Calculated properties

compound & space group & system & functional & remark & result \\
\hline
orthorhombic AgRhGeS4 & Imma & hole carriers & HSE06+SOC & - & maximum power factor per unit relaxation time (PF/τ) for Seebeck magnitudes ≥ 100 μV/K at 300 K 16 ×10¹⁰ W/(m K² s) \\
orthorhombic ordered BaTe0.5Se1.5 & Immm & CB electrons & r²SCAN+SOC & The undoped crystal's own electrons and holes change the coefficient by 10 μV/K or more up to 10²⁰ per cm³ at 300 K, up to 10²¹ at 600 K and up to 10²¹ at 900 K, and the second set's often at heavier doping and lower temperature too. Those values, of which some even have their sign reversed, hang on the overlap, and on giving electrons and holes the same relaxation time. r2SCAN can close a real gap. HSE06 gives these bands no gap & (PF/τ)_max (900 K) 0.29 ×10¹⁰ W/(m K² s) \\
orthorhombic Ba3AlSb3 & Cmce & CB electrons & HSE06+SOC & - & maximum power factor per unit relaxation time (PF/τ) for Seebeck magnitudes ≥ 100 μV/K at 600 K 11 ×10¹⁰ W/(m K² s) \\
monoclinic RbLu(SO4)2 & P2/c & hole carriers & HSE06+SOC & The holes are so heavy that they may hop rather than move in bands, which the calculation assumes & (PF/τ)_max (600 K) 7.9 ×10¹⁰ W/(m K² s); (PF/τ)_max (900 K) 7.5 ×10¹⁰ W/(m K² s) \\
orthorhombic LiSrBi & Pnma & CB electrons & HSE06+SOC & - & maximum power factor per unit relaxation time (PF/τ) for Seebeck magnitudes ≥ 100 μV/K at 300 K 11 ×10¹⁰ W/(m K² s) \\
PtS-type PtO & - & hole carriers & HSE06+SOC & - & maximum power factor per unit relaxation time (PF/τ) for Seebeck magnitudes ≥ 100 μV/K at 300 K 3.4 ×10¹⁰ W/(m K² s) \\
rhombohedral Zr3Al4C6 & R-3m & hole carriers & r²SCAN+SOC & The undoped crystal's own electrons and holes change the coefficient by 10 μV/K or more up to 10²¹ per cm³ at 300 K, up to 10²¹ at 600 K and up to 10²¹ at 900 K, and the second set's often at heavier doping and lower temperature too. Those values hang on the overlap, and on giving electrons and holes the same relaxation time. r2SCAN can close a real gap. HSE06 gives these bands no gap & (PF/τ)_max (300 K) 0.40 ×10¹⁰ W/(m K² s) \\
Ge2As2Se5 & P-3m1 & electrons & HSE06+SOC & - & (PF/τ)_max (300 K) 19 ×10¹⁰ W/(m K² s); (PF/τ)_max (600 K) 60 ×10¹⁰ W/(m K² s) \\
rhombohedral PbMgF6 & R-3 & hole carriers & HSE06+SOC & The holes are so heavy that they may hop rather than move in bands, which the calculation assumes & (PF/τ)_max (300 K) 17 ×10¹⁰ W/(m K² s); (PF/τ)_max (600 K) 14 ×10¹⁰ W/(m K² s); (PF/τ)_max (900 K) 13 ×10¹⁰ W/(m K² s) \\
tetragonal SrSnP & P4/nmm & CB electrons & r²SCAN+SOC & The undoped crystal's own electrons and holes change the coefficient by 10 μV/K or more up to 10²¹ per cm³ at 300 K, up to 10²¹ at 600 K and up to 10²¹ at 900 K, and the second set's often at heavier doping and lower temperature too. Those values hang on the overlap, and on giving electrons and holes the same relaxation time. r2SCAN can close a real gap. HSE06 gives these bands no gap & (PF/τ)_max (300 K) 0.19 ×10¹⁰ W/(m K² s); (PF/τ)_max (600 K) 1.1 ×10¹⁰ W/(m K² s); (PF/τ)_max (900 K) 2.8 ×10¹⁰ W/(m K² s) \\
ZnSnO2 & C2/m & holes & r²SCAN+SOC & - & (PF/τ)_max (300 K) 15 ×10¹⁰ W/(m K² s); (PF/τ)_max (600 K) 24 ×10¹⁰ W/(m K² s) \\
hexagonal LaPdSb & P6_3/mmc & hole carriers & r²SCAN+SOC & The undoped crystal's own electrons and holes change the coefficient by 10 μV/K or more up to 10²⁰ per cm³ at 300 K, up to 10²⁰ at 600 K and up to 10²⁰ at 900 K, and the second set's often at heavier doping and lower temperature too. Those values, of which some even have their sign reversed, hang on the overlap, and on giving electrons and holes the same relaxation time & (PF/τ)_max (900 K) 11 ×10¹⁰ W/(m K² s) \\